At the r2SCAN+rVV10 level, one Na atom on free-standing pristine monolayer 1H-WSe2, at 4% biaxial tension (as-landed position, N_sheet = 81 with PBC) (remark: the spin state depends on the k-mesh) shows a HOMO energy referenced to vacuum at the atom-bearing face of -3.72 eV and a LUMO energy relative to the vacuum level on the atom's side of -3.63 eV.
According to r2SCAN+rVV10, one Ga atom on a free-standing 1H-MoSe2 sheet with a MoSe3 vacancy complex cut from the top side, three Se neighbours of the missing Mo being absent (adatom arriving from the upper side, at its relaxed position, 77-atom periodic layer) has a HOMO energy referenced to vacuum at the atom-bearing face of -5.16 eV and a LUMO energy relative to the vacuum level on the atom's side of -4.59 eV.
At the HSE06+rVV10 on r2SCAN+rVV10 geometries level, Pb single atom on free-standing 1L 1T-PtSe2 with one V_Pt (adatom arriving from the upper side, at its relaxed position, 47-atom periodic layer) shows a HOMO energy referenced to vacuum at the atom-bearing face of -5.36 eV and a LUMO energy relative to the vacuum level on the atom's side of -4.19 eV.